Computed values

hybrid DFT (HSE06) gives Si on Ga's site with added H near the interface of amorphous Al2O3 on amorphous InGaZnO4 (2.1 Å into the amorphous InGaZnO4 from interface 1) (remark: one site in one model; not checked against measurements) a H binding energy with E_F at the valence band edge of a-InGaZnO4 (free-atom reference, positive = bound) of 6.03 eV, a H binding energy with E_F at midgap of a-InGaZnO4 (free-atom reference, positive = bound) of 4.72 eV and an E_b(H) at E_F = E_C of a-InGaZnO4 (vs. free H atom, E_b > 0 means bound) of 3.41 eV.
hybrid DFT (HSE06) gives defect complex of an oxygen vacancy and an added hydrogen atom near the a-SiO2/a-InGaZnO4 heterointerface (model 2) (0.5 Å into the a-InGaZnO4 from interface 1) (remark: one site in one model; includes a wider rearrangement of the stack; a lower structure may be missing; the passivant doesn't stay bonded at the defect; not checked against measurements) a H binding energy with E_F at the valence band edge of a-InGaZnO4 (free-atom reference, positive = bound) of 5.17 eV and a H binding energy with E_F at midgap of a-InGaZnO4 (free-atom reference, positive = bound) of 3.86 eV.
hybrid DFT (HSE06) predicts that W on Ga's site with added H near the interface of amorphous Al2O3 on amorphous InGa3Zn2O8 (0.6 Å into the amorphous InGa3Zn2O8 from interface 1) (remark: one site in one model; includes a wider rearrangement of the stack; the passivant doesn't stay bonded at the defect; not checked against measurements) has a binding energy E_b referenced to an isolated H atom, positive for a bound state, with the defect charge unchanged at +3 of 1.87 eV.
DFT (r2SCAN) gives N on O's site with added H near the interface of amorphous HfO2 on amorphous InGa3Zn2O8 (6.4 Å into the amorphous InGa3Zn2O8 from interface 1) (remark: one site in one model; the passivant doesn't stay bonded at the defect; not checked against measurements) a binding energy E_b referenced to an isolated H atom, positive for a bound state, with the defect charge unchanged at 0 of 4.66 eV, a H binding energy with E_F at midgap of a-InGa3Zn2O8 (free-atom reference, positive = bound) of 4.66 eV and an E_b(H) at E_F = E_C of a-InGa3Zn2O8 (vs. free H atom, E_b > 0 means bound) of 3.93 eV.